Relaxed structures from a DFT study of the reaction AlMe2(OiPr) → AlMe(OiPr)* + Me* (dissociative adsorption) on bare anatase TiO2(101)

They can include metastable forms, forms that only their symmetry keeps from distorting, and reference structures, such as a clean host or a free molecule. Many lattices were held, and may come from another functional. Learned potentials proposed many of the starting structures, and made any amorphous part.

A slab (1 Al, 5 C, 13 H, 97 O and 48 Ti atoms), relaxed in r2SCAN+rVV10 with the first 36 atoms held:
164
Lattice="11.3252 0 0 0 10.2475 0 0 0 32.5" pbc="T T F"
O 3.773 1.525 6
O 7.548 1.525 6
O 11.323 1.525 6
O 1.885 6.649 6
O 5.661 6.649 6
O 9.436 6.649 6
O 1.886 3.627 6.66
O 5.661 3.627 6.66
O 9.436 3.627 6.66
O 3.773 8.751 6.66
O 7.548 8.751 6.66
O 11.323 8.751 6.66
Ti 3.774 3.12 6.878
Ti 7.549 3.12 6.878
Ti 11.324 3.12 6.878
Ti 1.886 8.243 6.878
Ti 5.661 8.243 6.878
Ti 9.436 8.243 6.878
Ti 3.773 0.345 7.408
Ti 7.548 0.345 7.408
Ti 11.323 0.345 7.408
O 3.773 5.083 7.402
O 7.548 5.083 7.402
O 11.323 5.083 7.402
Ti 1.885 5.469 7.408
Ti 5.66 5.469 7.408
Ti 9.435 5.469 7.408
O 1.886 10.207 7.402
O 5.661 10.207 7.402
O 9.436 10.207 7.402
O 3.773 2.171 8.378
O 7.549 2.171 8.378
O 11.324 2.171 8.378
O 1.886 7.295 8.378
O 5.661 7.295 8.378
O 9.436 7.295 8.378
O 1.886 5.041 9.448
O 5.661 5.045 9.449
O 9.437 5.043 9.448
O 0 10.16 9.459
O 3.774 10.155 9.471
O 7.547 10.16 9.455
Ti 3.777 1.644 10.323
Ti 7.548 1.667 10.323
Ti 11.322 1.664 10.325
Ti 1.889 6.793 10.297
Ti 5.66 6.8 10.319
Ti 9.438 6.799 10.319
O 1.888 2.061 10.371
O 5.661 2.062 10.374
O 9.436 2.065 10.372
O 0.002 7.199 10.37
O 3.772 7.199 10.374
O 7.548 7.199 10.367
O 3.775 3.563 10.928
O 7.548 3.563 10.935
O 11.324 3.563 10.933
Ti 1.892 3.925 10.999
Ti 5.655 3.947 10.984
Ti 9.437 3.949 10.984
O 1.887 8.685 10.968
O 5.66 8.687 10.963
O 9.437 8.689 10.957
Ti 0.002 9.075 11.007
Ti 3.77 9.066 11.046
Ti 7.547 9.075 10.998
O 7.551 0.608 11.848
O 1.895 5.736 11.826
O 5.656 5.74 11.84
O 9.435 5.738 11.837
O 0.004 0.612 11.854
O 3.768 0.608 11.864
O 5.651 3.541 12.945
O 1.891 3.532 12.955
O 9.441 3.541 12.95
O 3.785 8.65 13.02
O 7.545 8.654 12.976
O 11.317 8.662 12.985
Ti 1.892 5.344 13.728
Ti 3.781 0.157 13.835
Ti 7.549 0.195 13.821
Ti 11.319 0.195 13.828
Ti 5.66 5.341 13.796
Ti 9.439 5.338 13.8
O 7.55 5.736 13.837
O 11.324 5.73 13.837
O 1.889 0.578 13.89
O 5.659 0.574 13.873
O 9.438 0.577 13.873
O 3.777 5.72 13.875
O 3.776 2.08 14.442
O 7.549 2.079 14.408
O 11.321 2.078 14.435
O 1.889 7.207 14.443
Ti 1.894 2.436 14.526
Ti 5.656 2.478 14.461
Ti 9.434 2.486 14.471
O 5.657 7.19 14.513
O 9.442 7.201 14.476
Ti 0.006 7.599 14.512
Ti 7.548 7.606 14.503
Ti 3.763 7.576 14.626
O 5.697 4.239 15.321
O 9.425 4.247 15.33
O 1.87 4.294 15.291
O 0.015 9.365 15.379
O 3.769 9.367 15.405
O 7.55 9.37 15.366
O 5.674 2.014 16.414
O 9.418 2.014 16.424
O 1.875 2.082 16.482
O 0.063 7.121 16.463
O 7.576 7.131 16.452
O 3.694 7.13 16.56
Ti 1.892 3.791 17.127
Ti 5.629 3.864 17.328
O 0.003 4.252 17.328
O 3.767 4.313 17.264
Ti 9.444 3.84 17.365
O 7.551 4.249 17.383
Ti 3.782 8.946 17.429
Ti 0.011 9.002 17.41
Ti 7.548 8.967 17.415
O 5.668 9.353 17.399
O 9.44 9.354 17.398
O 1.903 9.424 17.5
Ti 5.672 1.086 17.927
Ti 9.439 1.072 17.931
Ti 7.571 6.185 17.942
Ti 11.296 6.196 17.97
O 3.821 0.588 18.191
O 7.551 0.562 18.181
O 11.3 0.59 18.15
O 5.681 5.698 18.165
O 9.451 5.682 18.179
Ti 3.831 6.164 18.203
Ti 1.93 0.987 18.329
O 1.824 5.568 18.427
O 5.625 2.709 18.769
O 9.454 2.685 18.793
O 7.549 7.786 18.825
O 11.316 7.81 18.821
O 2.002 2.908 18.885
O 3.822 7.842 18.901
Al 2.044 4.403 19.865
O 3.679 5.108 20.007
C 1.821 0.503 20.355
H 1.702 9.664 20.435
H 5.63 4.708 20.47
H 0.96 1.006 20.804
H 11.011 4.479 20.803
H 2.741 0.812 20.86
C 4.694 4.888 21.012
H 4.239 2.787 21.126
C 0.69 4.575 21.237
H 5.049 7.003 21.244
C 4.341 3.643 21.8
H 0.735 5.536 21.759
C 4.818 6.134 21.864
H 0.762 3.784 21.992
H 3.409 3.785 22.36
H 3.88 6.327 22.394
H 5.128 3.411 22.52
H 5.615 6.009 22.601

A slab (1 Al, 5 C, 13 H, 97 O and 48 Ti atoms), relaxed in r2SCAN+rVV10 with the first 36 atoms held:
164
Lattice="11.3252 0 0 0 10.2475 0 0 0 32.5" pbc="T T F"
O 3.773 1.525 6
O 7.548 1.525 6
O 11.323 1.525 6
O 1.885 6.649 6
O 5.661 6.649 6
O 9.436 6.649 6
O 1.886 3.627 6.66
O 5.661 3.627 6.66
O 9.436 3.627 6.66
O 3.773 8.751 6.66
O 7.548 8.751 6.66
O 11.323 8.751 6.66
Ti 3.774 3.12 6.878
Ti 7.549 3.12 6.878
Ti 11.324 3.12 6.878
Ti 1.886 8.243 6.878
Ti 5.661 8.243 6.878
Ti 9.436 8.243 6.878
Ti 3.773 0.345 7.408
Ti 7.548 0.345 7.408
Ti 11.323 0.345 7.408
O 3.773 5.083 7.402
O 7.548 5.083 7.402
O 11.323 5.083 7.402
Ti 1.885 5.469 7.408
Ti 5.66 5.469 7.408
Ti 9.435 5.469 7.408
O 1.886 10.207 7.402
O 5.661 10.207 7.402
O 9.436 10.207 7.402
O 3.773 2.171 8.378
O 7.549 2.171 8.378
O 11.324 2.171 8.378
O 1.886 7.295 8.378
O 5.661 7.295 8.378
O 9.436 7.295 8.378
O 1.885 5.041 9.448
O 5.661 5.045 9.449
O 9.436 5.043 9.448
O 0 10.16 9.459
O 3.774 10.156 9.471
O 7.547 10.161 9.454
Ti 3.777 1.644 10.322
Ti 7.548 1.668 10.323
Ti 11.322 1.664 10.324
Ti 1.888 6.794 10.297
Ti 5.659 6.799 10.318
Ti 9.437 6.8 10.319
O 1.887 2.061 10.371
O 5.66 2.063 10.374
O 9.436 2.066 10.372
O 0.001 7.199 10.37
O 3.772 7.199 10.373
O 7.548 7.2 10.367
O 3.775 3.563 10.928
O 7.548 3.563 10.936
O 11.323 3.563 10.933
Ti 1.892 3.925 10.998
Ti 5.655 3.947 10.984
Ti 9.436 3.95 10.983
O 1.886 8.686 10.968
O 5.66 8.688 10.963
O 9.437 8.689 10.956
Ti 0.002 9.075 11.006
Ti 3.77 9.066 11.046
Ti 7.547 9.075 10.997
O 7.55 0.608 11.847
O 1.895 5.737 11.826
O 5.656 5.74 11.841
O 9.435 5.739 11.836
O 0.004 0.612 11.853
O 3.768 0.609 11.864
O 5.649 3.541 12.945
O 1.891 3.533 12.955
O 9.441 3.541 12.95
O 3.785 8.65 13.019
O 7.544 8.654 12.975
O 11.317 8.662 12.984
Ti 1.891 5.344 13.726
Ti 3.781 0.158 13.833
Ti 7.548 0.195 13.821
Ti 11.318 0.195 13.827
Ti 5.659 5.342 13.796
Ti 9.438 5.339 13.799
O 7.549 5.737 13.836
O 11.323 5.73 13.836
O 1.888 0.578 13.889
O 5.658 0.574 13.872
O 9.438 0.577 13.873
O 3.776 5.72 13.874
O 3.775 2.08 14.441
O 7.549 2.08 14.407
O 11.32 2.079 14.433
O 1.889 7.208 14.441
Ti 1.893 2.435 14.525
Ti 5.655 2.478 14.46
Ti 9.433 2.486 14.47
O 5.657 7.19 14.512
O 9.441 7.201 14.475
Ti 0.006 7.6 14.511
Ti 7.548 7.606 14.502
Ti 3.762 7.575 14.625
O 5.696 4.24 15.321
O 9.425 4.247 15.33
O 1.869 4.294 15.291
O 0.014 9.365 15.379
O 3.768 9.367 15.404
O 7.549 9.37 15.365
O 5.674 2.014 16.413
O 9.419 2.015 16.425
O 1.872 2.083 16.479
O 0.065 7.12 16.461
O 7.576 7.132 16.451
O 3.693 7.129 16.558
Ti 1.89 3.792 17.124
Ti 5.628 3.865 17.327
O 0.003 4.252 17.329
O 3.766 4.314 17.263
Ti 9.443 3.84 17.365
O 7.551 4.249 17.383
Ti 3.782 8.947 17.427
Ti 0.012 9.003 17.409
Ti 7.549 8.968 17.414
O 5.668 9.354 17.4
O 9.44 9.355 17.398
O 1.902 9.425 17.497
Ti 5.672 1.087 17.926
Ti 9.439 1.072 17.931
Ti 7.57 6.186 17.941
Ti 11.296 6.197 17.969
O 3.821 0.588 18.19
O 7.55 0.562 18.181
O 11.3 0.591 18.153
O 5.68 5.699 18.163
O 9.451 5.683 18.178
Ti 3.83 6.164 18.2
Ti 1.93 0.988 18.331
O 1.823 5.566 18.429
O 5.624 2.71 18.769
O 9.453 2.687 18.793
O 7.549 7.787 18.824
O 11.317 7.811 18.819
O 2.007 2.904 18.883
O 3.82 7.842 18.899
Al 2.049 4.399 19.865
O 3.681 5.108 20.008
C 1.825 0.497 20.355
H 1.708 9.657 20.432
H 5.634 4.696 20.458
H 0.963 0.997 20.807
H 11.016 4.405 20.787
H 2.745 0.807 20.86
C 4.705 4.894 21.006
H 4.235 2.798 21.162
C 0.687 4.538 21.232
H 5.084 7.008 21.201
C 4.349 3.666 21.818
H 0.692 5.498 21.758
C 4.849 6.151 21.837
H 0.781 3.746 21.982
H 3.424 3.825 22.383
H 3.918 6.363 22.371
H 5.142 3.442 22.536
H 5.651 6.03 22.569

A slab (1 Al, 5 C, 13 H, 97 O and 48 Ti atoms), relaxed in r2SCAN+rVV10 with the first 36 atoms held:
164
Lattice="11.3252 0 0 0 10.2475 0 0 0 32.5" pbc="T T F"
O 3.773 1.525 6
O 7.548 1.525 6
O 11.323 1.525 6
O 1.885 6.649 6
O 5.661 6.649 6
O 9.436 6.649 6
O 1.886 3.627 6.66
O 5.661 3.627 6.66
O 9.436 3.627 6.66
O 3.773 8.751 6.66
O 7.548 8.751 6.66
O 11.323 8.751 6.66
Ti 3.774 3.12 6.878
Ti 7.549 3.12 6.878
Ti 11.324 3.12 6.878
Ti 1.886 8.243 6.878
Ti 5.661 8.243 6.878
Ti 9.436 8.243 6.878
Ti 3.773 0.345 7.408
Ti 7.548 0.345 7.408
Ti 11.323 0.345 7.408
O 3.773 5.083 7.402
O 7.548 5.083 7.402
O 11.323 5.083 7.402
Ti 1.885 5.469 7.408
Ti 5.66 5.469 7.408
Ti 9.435 5.469 7.408
O 1.886 10.207 7.402
O 5.661 10.207 7.402
O 9.436 10.207 7.402
O 3.773 2.171 8.378
O 7.549 2.171 8.378
O 11.324 2.171 8.378
O 1.886 7.295 8.378
O 5.661 7.295 8.378
O 9.436 7.295 8.378
O 1.885 5.041 9.448
O 5.661 5.045 9.449
O 9.436 5.043 9.447
O 0 10.16 9.459
O 3.773 10.155 9.471
O 7.547 10.161 9.454
Ti 3.777 1.645 10.323
Ti 7.548 1.667 10.323
Ti 11.322 1.663 10.324
Ti 1.889 6.793 10.297
Ti 5.659 6.799 10.318
Ti 9.438 6.8 10.319
O 1.887 2.061 10.371
O 5.66 2.063 10.374
O 9.436 2.066 10.371
O 0.001 7.199 10.37
O 3.772 7.199 10.373
O 7.548 7.199 10.367
O 3.775 3.562 10.928
O 7.548 3.564 10.936
O 11.323 3.563 10.932
Ti 1.891 3.925 10.999
Ti 5.655 3.947 10.985
Ti 9.436 3.95 10.983
O 1.887 8.686 10.968
O 5.66 8.688 10.962
O 9.437 8.689 10.957
Ti 0.002 9.075 11.007
Ti 3.77 9.067 11.044
Ti 7.547 9.074 10.997
O 7.551 0.609 11.847
O 1.895 5.736 11.827
O 5.655 5.741 11.842
O 9.435 5.738 11.836
O 0.004 0.613 11.853
O 3.768 0.607 11.864
O 5.65 3.541 12.946
O 9.442 3.541 12.95
O 1.89 3.532 12.955
O 3.785 8.648 13.023
O 7.542 8.655 12.973
O 11.319 8.663 12.983
Ti 1.893 5.344 13.727
Ti 3.781 0.156 13.836
Ti 7.549 0.196 13.819
Ti 11.319 0.195 13.828
Ti 5.659 5.342 13.797
Ti 9.439 5.337 13.798
O -0.001 5.728 13.839
O 7.548 5.737 13.836
O 1.889 0.578 13.888
O 5.658 0.574 13.871
O 9.438 0.577 13.872
O 3.777 5.722 13.874
O 3.775 2.079 14.44
O 7.549 2.079 14.408
O 11.322 2.079 14.434
O 1.889 7.207 14.441
Ti 1.893 2.435 14.525
Ti 5.654 2.476 14.46
Ti 9.433 2.486 14.47
O 5.657 7.189 14.521
O 9.443 7.203 14.465
Ti 0.005 7.6 14.51
Ti 7.548 7.605 14.5
Ti 3.761 7.578 14.626
O 5.693 4.237 15.321
O 9.422 4.247 15.329
O 1.877 4.293 15.291
O 0.017 9.366 15.378
O 3.769 9.366 15.407
O 7.548 9.371 15.363
O 5.672 2.013 16.412
O 9.42 2.012 16.425
O 7.599 7.134 16.446
O 1.876 2.079 16.481
O 0.059 7.122 16.459
O 3.679 7.13 16.568
Ti 1.891 3.789 17.125
Ti 5.631 3.865 17.325
O 0.002 4.251 17.32
O 3.764 4.305 17.285
Ti 9.445 3.836 17.367
O 7.555 4.245 17.385
Ti 3.784 8.945 17.436
Ti 0.013 9 17.411
Ti 7.55 8.968 17.41
O 5.669 9.352 17.398
O 9.443 9.354 17.397
O 1.905 9.422 17.506
Ti 5.673 1.087 17.926
Ti 9.441 1.07 17.932
Ti 7.576 6.185 17.932
Ti 11.296 6.194 17.964
O 5.681 5.713 18.099
O 3.823 0.589 18.19
O 7.553 0.56 18.179
O 11.303 0.588 18.155
O 9.454 5.678 18.18
Ti 3.837 6.164 18.201
Ti 1.929 0.987 18.331
O 1.823 5.568 18.413
O 5.641 2.709 18.768
O 9.457 2.683 18.794
O 7.546 7.785 18.818
O 11.318 7.807 18.819
O 1.99 2.909 18.886
O 3.835 7.838 18.909
Al 2.035 4.411 19.854
O 3.672 5.111 20.04
C 1.841 0.514 20.361
H 6.387 4.87 20.529
H 1.752 9.673 20.455
H 5.842 6.569 20.671
H 2.757 0.857 20.85
H 0.97 1 20.809
H 11.004 4.47 20.783
C 5.812 5.58 21.133
H 4.83 2.99 21.153
C 0.676 4.615 21.219
C 4.391 5.087 21.3
H 0.69 5.606 21.686
C 4.343 3.674 21.853
H 3.313 3.339 22.019
H 0.757 3.872 22.02
H 3.855 5.772 21.974
H 6.284 5.648 22.116
H 4.857 3.623 22.817

A slab (1 Al, 5 C, 13 H, 97 O and 48 Ti atoms), relaxed in r2SCAN+rVV10 with the first 36 atoms held:
164
Lattice="11.3252 0 0 0 10.2475 0 0 0 32.5" pbc="T T F"
O 3.773 1.525 6
O 7.548 1.525 6
O 11.323 1.525 6
O 1.886 6.649 6
O 5.661 6.649 6
O 9.436 6.649 6
O 1.886 3.627 6.66
O 5.661 3.627 6.66
O 9.436 3.627 6.66
O 3.773 8.751 6.66
O 7.548 8.751 6.66
O 11.323 8.751 6.66
Ti 3.774 3.12 6.878
Ti 7.549 3.12 6.878
Ti 11.324 3.12 6.878
Ti 1.886 8.243 6.878
Ti 5.661 8.243 6.878
Ti 9.436 8.243 6.878
Ti 3.773 0.345 7.408
Ti 7.548 0.345 7.408
Ti 11.323 0.345 7.408
O 3.773 5.083 7.402
O 7.548 5.083 7.402
O 11.324 5.083 7.402
Ti 1.885 5.469 7.408
Ti 5.66 5.469 7.408
Ti 9.435 5.469 7.408
O 1.886 10.207 7.402
O 5.661 10.207 7.402
O 9.436 10.207 7.402
O 3.774 2.171 8.378
O 7.549 2.171 8.378
O 11.324 2.171 8.378
O 1.886 7.295 8.378
O 5.661 7.295 8.378
O 9.436 7.295 8.378
O 5.658 5.042 9.447
O 9.438 5.038 9.45
O 7.548 10.163 9.446
O 1.883 5.036 9.464
O 0.001 10.165 9.452
O 3.773 10.161 9.464
Ti -0.001 1.671 10.32
Ti 3.766 1.651 10.319
Ti 7.551 1.673 10.318
Ti 1.89 6.773 10.31
Ti 5.659 6.805 10.31
Ti 9.441 6.796 10.321
O 1.885 2.068 10.376
O 5.658 2.067 10.366
O 9.436 2.071 10.369
O 0.003 7.191 10.371
O 3.774 7.192 10.375
O 7.548 7.194 10.364
O 3.77 3.563 10.941
O 7.547 3.562 10.944
O 1.888 8.687 10.946
O 5.661 8.687 10.947
O 9.439 8.687 10.943
O 11.323 3.562 10.954
Ti 1.889 3.933 11.039
Ti 5.652 3.937 10.976
Ti 9.437 3.953 10.991
Ti 0.007 9.071 10.991
Ti 3.765 9.066 11.032
Ti 7.55 9.072 10.983
O 0.003 0.613 11.844
O 7.551 0.61 11.836
O 1.899 5.736 11.85
O 5.664 5.736 11.839
O 9.437 5.737 11.839
O 3.759 0.615 11.857
O 5.634 3.53 12.943
O 1.89 3.53 13.001
O 9.436 3.543 12.963
O 0.01 8.666 12.955
O 3.775 8.654 12.992
O 7.547 8.658 12.951
Ti 3.756 0.168 13.817
Ti 7.553 0.202 13.799
Ti 11.321 0.206 13.802
O 5.651 0.583 13.85
Ti 1.895 5.294 13.787
Ti 9.447 5.326 13.811
Ti 5.666 5.354 13.758
O 0.007 5.709 13.85
O 1.882 0.587 13.901
O 9.436 0.581 13.864
O 3.782 5.703 13.882
O 7.553 5.71 13.852
O 7.548 2.082 14.387
O 11.311 2.078 14.436
Ti 5.648 2.451 14.442
O 1.892 7.201 14.447
O 9.443 7.208 14.404
O 3.769 2.067 14.509
Ti 9.432 2.485 14.486
O 5.668 7.193 14.451
Ti 0.015 7.594 14.472
Ti 7.56 7.607 14.472
Ti 1.876 2.441 14.631
Ti 3.764 7.57 14.585
O 5.698 4.233 15.315
O 7.544 9.366 15.337
O 11.323 9.359 15.345
O 9.456 4.247 15.358
O 1.889 4.277 15.37
O 3.767 9.368 15.37
O 5.763 2.003 16.417
O 9.383 2.006 16.43
O 7.607 7.134 16.422
O 11.292 7.122 16.41
O 1.761 2.084 16.527
O 3.774 7.138 16.498
Ti 5.655 3.941 17.218
Ti 1.891 3.835 17.299
O 3.796 4.322 17.255
Ti 11.297 8.985 17.348
O 5.668 9.384 17.337
Ti 9.449 3.815 17.407
O 7.556 4.188 17.416
Ti 3.782 8.912 17.373
Ti 7.539 8.942 17.382
O 9.401 9.339 17.377
O 1.898 9.373 17.422
O 0.016 4.185 17.467
Ti 5.674 1.043 17.889
Ti 9.422 1.049 17.924
Ti 0.005 6.2 17.923
Ti 7.583 6.176 17.916
O 11.272 0.566 18.047
O 5.714 5.703 18.034
O 1.86 5.726 18.094
Ti 3.753 6.147 18.147
O 3.827 0.528 18.169
O 7.515 0.556 18.207
Ti 1.93 0.913 18.203
O 9.446 5.657 18.165
O 9.44 2.638 18.816
O 5.339 2.74 18.771
O 2.371 2.798 18.848
O 7.518 7.775 18.796
O 11.311 7.808 18.775
O 3.814 7.827 18.852
Al 3.871 3.201 19.767
O 3.836 5.018 19.898
C 1.575 0.445 20.218
H 1.12 9.697 20.239
H 0.888 1.176 20.653
H 2.464 7.269 20.725
H 2.511 0.438 20.779
H 5.117 7.263 20.787
C 3.782 5.618 21.233
H 1.631 5.772 21.201
H 4.422 1.293 21.368
H 5.927 5.789 21.362
C 2.499 6.409 21.397
C 4.141 2.345 21.497
C 5.042 6.422 21.479
H 3.76 4.778 21.935
H 4.975 2.82 22.029
H 3.274 2.36 22.164
H 2.424 6.775 22.424
H 5.038 6.812 22.5

A slab (1 Al, 5 C, 13 H, 97 O and 48 Ti atoms), relaxed in r2SCAN+rVV10 with the first 36 atoms held:
164
Lattice="11.3252 0 0 0 10.2475 0 0 0 30" pbc="T T F"
O 3.773 1.525 6
O 7.548 1.525 6
O 11.323 1.525 6
O 1.886 6.649 6
O 5.661 6.649 6
O 9.436 6.649 6
O 1.886 3.627 6.66
O 5.661 3.627 6.66
O 9.436 3.627 6.66
O 3.773 8.751 6.66
O 7.548 8.751 6.66
O 11.323 8.751 6.66
Ti 3.774 3.12 6.878
Ti 7.549 3.12 6.878
Ti 11.324 3.12 6.878
Ti 1.886 8.243 6.878
Ti 5.661 8.243 6.878
Ti 9.436 8.243 6.878
Ti 3.773 0.345 7.408
Ti 7.548 0.345 7.408
Ti 11.323 0.345 7.408
O 3.773 5.083 7.402
O 7.548 5.083 7.402
O 11.324 5.083 7.402
Ti 1.885 5.469 7.408
Ti 5.66 5.469 7.408
Ti 9.435 5.469 7.408
O 1.886 10.207 7.402
O 5.661 10.207 7.402
O 9.436 10.207 7.402
O 3.774 2.171 8.378
O 7.549 2.171 8.378
O 11.324 2.171 8.378
O 1.886 7.295 8.378
O 5.661 7.295 8.378
O 9.436 7.295 8.378
O 1.887 5.048 9.443
O 5.662 5.046 9.447
O 9.433 5.047 9.448
O 3.773 10.159 9.458
O 7.55 10.16 9.457
O 11.323 10.156 9.468
Ti 11.319 1.64 10.318
Ti 3.777 1.662 10.322
Ti 7.55 1.668 10.324
Ti 1.884 6.811 10.306
Ti 5.662 6.8 10.319
Ti 9.437 6.801 10.318
O 1.885 2.062 10.368
O 5.661 2.066 10.371
O 9.436 2.063 10.373
O 0 7.199 10.375
O 3.772 7.201 10.37
O 7.549 7.201 10.373
O 3.773 3.565 10.924
O 7.549 3.565 10.932
O 11.323 3.566 10.92
Ti 1.879 3.934 10.963
Ti 5.66 3.949 10.98
Ti 9.443 3.947 10.981
O 1.886 8.688 10.965
O 5.661 8.69 10.961
O 9.436 8.688 10.965
Ti 3.775 9.077 11.012
Ti 7.549 9.08 11.003
Ti 11.322 9.066 11.055
O 7.546 0.612 11.849
O 1.88 5.74 11.833
O 5.659 5.738 11.837
O 9.444 5.74 11.84
O 3.775 0.61 11.85
O 11.322 0.61 11.858
O 1.882 3.534 12.922
O 5.656 3.539 12.945
O 9.443 3.54 12.939
O 0 8.648 13.015
O 3.771 8.654 12.989
O 7.552 8.66 12.981
Ti 1.883 5.365 13.74
Ti 11.313 0.147 13.83
Ti 3.78 0.187 13.827
Ti 7.549 0.196 13.827
Ti 5.662 5.335 13.795
Ti 9.436 5.336 13.792
O 7.548 5.729 13.848
O 1.883 0.57 13.86
O 5.66 0.575 13.869
O 9.436 0.573 13.867
O 0.001 5.715 13.889
O 3.772 5.726 13.855
O 3.772 2.076 14.417
O 7.546 2.079 14.417
O 11.323 2.08 14.42
Ti 1.874 2.45 14.418
Ti 5.659 2.482 14.466
Ti 9.443 2.477 14.458
O 1.888 7.191 14.489
O 5.661 7.204 14.453
O 9.436 7.197 14.477
Ti 3.778 7.603 14.534
Ti 7.549 7.607 14.508
Ti 11.319 7.572 14.653
O 1.905 4.228 15.282
O 5.668 4.239 15.324
O 9.407 4.234 15.315
O 3.762 9.373 15.379
O 7.548 9.373 15.376
O 11.32 9.378 15.402
O 1.89 2.009 16.415
O 5.657 2.001 16.421
O 9.437 1.999 16.406
O 3.821 7.144 16.484
O 7.535 7.138 16.453
O 11.31 7.147 16.543
Ti 1.876 3.949 17.175
Ti 9.442 3.859 17.334
O 3.782 4.24 17.319
O 7.545 4.237 17.343
O 11.313 4.281 17.254
Ti 5.662 3.843 17.357
Ti 11.316 8.914 17.436
Ti 3.761 8.976 17.427
Ti 7.547 8.971 17.422
O 1.875 9.41 17.431
O 5.645 9.364 17.441
O 9.438 9.345 17.452
Ti 1.857 1.098 17.922
Ti 5.653 1.079 17.934
Ti 9.446 1.082 17.921
Ti 7.543 6.182 17.946
O 1.908 5.693 18.012
Ti 3.8 6.185 17.999
O 3.748 0.607 18.171
O 7.547 0.575 18.151
O 11.323 0.593 18.167
O 5.67 5.666 18.177
O 9.407 5.67 18.173
Ti 11.318 6.114 18.223
O 5.655 2.687 18.79
O 9.462 2.695 18.766
O 1.773 2.814 18.787
O 3.741 7.81 18.838
O 7.543 7.787 18.825
O 0.02 7.81 18.9
H 4.016 4.432 19.956
O 0.208 5.087 19.963
Al 1.531 3.806 20.335
H 3.084 5.899 20.448
C 3.213 4.817 20.602
H 10.167 6.498 20.574
H 9.118 4.224 20.664
C 10.697 5.652 21.028
H 0.077 1.915 21.318
C 9.671 4.645 21.505
C 0.992 2.435 21.626
H 3.621 4.728 21.617
H 1.789 1.679 21.665
H 0.966 6.924 21.733
H 10.142 3.823 22.048
C 0.262 6.189 22.13
H 8.967 5.144 22.178
H 0.825 5.383 22.612
H 0.845 2.777 22.655
H 10.975 6.673 22.896
